crystal	space group	functional	density of states within about 0.2 eV of the Fermi level [states/eV per atom]
PtRh2V3	P4/mmm	DFT (LDA)	1.078